First-principles data

a-HfO$_2$ with OH coverage of 6.7 nm⁻², surface O atom (bonded to 2 Hf, and to C of the adsorbate; 2.2 Å below the adsorbate-free surface's top heavy atom) beside intact adsorbed CH2, θ = 0.84 nm⁻² by r²SCAN on r²SCAN+rVV10 geometries (remark: one small patch, and a learned potential made the glass; at best metastable, as a reacted form is lower; a bond of the surface opens) => Bader charge of O (ground state) -1.20 e, Bader charge of O (with the core hole, counting its charge) -0.72 e